- inward diffusion of O at the Si-terminated TaSi2(10-12) surface, the most weakly bound atom of an adsorbed layer of 9.8 O atoms/nm² (10 per cell), with the others left on the surface, from its most stable site on the surface to that up to 2.15 Å deep: r2SCAN+rVV10 on rescaled rev-vdW-DF2 geometries (remark: not checked against measurements; metastable, as a structure with one of the layer's atoms under the surface lies lower; a whole plane shifted sideways, so it may depend on the slab's size) zero-point-exclusive overall barrier height 2.37 eV
- inward diffusion of F at the Si/Ti-terminated TiSi(210) surface, axes b < c < a, the most weakly bound atom of an adsorbed layer of 5.1 F atoms/nm² (5 per cell), with the others left on the surface, from its most stable site on the surface to that up to 2.15 Å deep: RPBE on rescaled rev-vdW-DF2 geometries (remark: not checked against measurements) zero-point-exclusive overall barrier height 2.32 eV
- (100) LiF, ligand transfer F* + Ga(CH3)3 → CH3* + GaF(CH3)2, which hands CH3 to a top Li atom (originally bonded to 5 F), 1.18 nm² cell: HSE06-D3(BJ)//r2SCAN+rVV10 (remark: r2SCAN+rVV10 missed its lab check on barriers; a higher saddle may lie on the way; no saddle was found; the ligand ends on another atom) largest cumulative energy rise from any state to a later one on the reaction and desorption pathway 3.13 eV
- Ge(001)-(2×1), bare except at the reaction site, reaction B(C2H5)2* → BC2H5* + H* + C2H4(g) (β-hydride elimination; the group's β H atom goes to a surface Ge atom that is three or more bonds from its site) at the two atoms of one dimer (Ge-B(C2H5)2 and Ge-H), 2.56 nm² cell: rev-vdW-DF2//r2SCAN+rVV10 (remark: not checked against measurements; a spin crossing wasn't calculated; the saddle covers only part of the step) max(E_j − E_i) over all states i and later states j of the reaction path, including the desorbed state 2.30 eV
- hydroxylated monoclinic HfO₂(001) surface bearing 7.6 bridging OH per nm², reaction O-H* + Zr(NMe2)4 → O-Zr(NMe2)3* + HNMe2 (first ligand exchange), 1.06 nm² cell: RPBE//r2SCAN+rVV10 (remark: r2SCAN+rVV10 missed its lab check on barriers; no saddle was found; the barrier from the intact adsorbed state is unknown) overall barrier E_b (biggest climb from any state to a downstream state, up to and including desorption) 0.52 eV
- 4H-SiC(0001) with one OH on each top Si atom, reaction O-H* + SiH3(NiPr2) → O-SiH3* + HNiPr2 (first ligand exchange), 0.98 nm² cell: ωB97M-V//r2SCAN+rVV10 (remark: r2SCAN+rVV10 missed its lab check on barriers; a higher saddle may lie on the way; a lower path may exist; includes a rearrangement after desorption; on the hexagonally stacked one of this polytype's two terraces) max(E_j − E_i) over all states i and later states j of the reaction path, including the desorbed state 0.69 eV
- outward diffusion of C at the Mo(111) surface, 1.9 C atoms/nm², from its most stable site 2.15 to 4.3 Å deep to that up to 2.15 Å deep: BEEF-vdW on rescaled rev-vdW-DF2 geometries (remark: the same calculation in rev-vdW-DF2 missed its lab check) zero-point-exclusive overall barrier height 1.59 eV
- (10-10) surface of ruthenium carrying 1.1 F per nm² on the terrace, etch step *RuO + *F → RuOF(g) (the Ru is an adatom, and takes F from the terrace), 0.92 nm² cell: r2SCAN+rVV10 (remark: not checked against measurements; its electronic state is in doubt; r2SCAN+rVV10's magnetism here may be an artefact; the open-shell product is less sure) largest cumulative energy rise from any state to a later one on the reaction and desorption pathway 5.96 eV
- amorphous Ta₂O₅ with a surface OH density of 4.7 nm⁻², etch step *Ta + *OH + HBr(g) → *Ta-Br + H2O(g) (HBr turning OH into H2O), at a site with one Ta that starts bonded to O at 1.86, O at 1.90, O at 1.93, O at 1.97, O at 2.16 and O at 2.17 Å, 1.27 nm² cell: rev-vdW-DF2//r2SCAN+rVV10 (remark: not checked against measurements; a barrierless path may exist; a better way to the gas may need less; a higher saddle may lie on the way; one patch of a glass that a learned potential made; the saddle covers only a later part of the step; the surface is metastable, as it has a lower form) max(E_later − E_earlier) over all pairs of states on the reaction pathway, desorption included 0.48 eV
- inward diffusion of H at the Al-terminated NiAl(100) surface, the most weakly bound atom of an adsorbed layer of 10.6 H atoms/nm² (7 per cell), with the others left on the surface, from its most stable site on the surface to that up to 2.15 Å deep: rev-vdW-DF2 (remark: not checked against measurements) zero-point-exclusive overall barrier height 0.70 eV, zero-point energy correction to the barrier 0.02 eV, frequency prefactor evaluated at 300 °C 5.1e+12 s⁻¹
- (01-12) GaF₃ with one additional GaF₃ unit, ligand transfer F* + Hacac → acac* + HF, which hands acac to the added Ga atom (originally bonded to 6 F), 2.01 nm² cell: rev-vdW-DF2//r2SCAN+rVV10 (remark: r2SCAN+rVV10 missed its lab check on barriers; a bond has opened before the start, over an unknown barrier; a higher saddle may lie on the way; the barrier may be largely the molecule's release from another site; the product has a lower form) largest cumulative energy rise from any state to a later one on the reaction and desorption pathway 1.33 eV
- inward diffusion of Si at the Nb(110) surface, 1.6 Si atoms/nm², from its most stable site on the surface to that 2.15 to 4.3 Å deep: RPBE on rescaled rev-vdW-DF2 geometries (remark: not checked against measurements; a lower route may have been missed; the saddle leads to a state with a displaced host atom) zero-point-exclusive overall barrier height 3.35 eV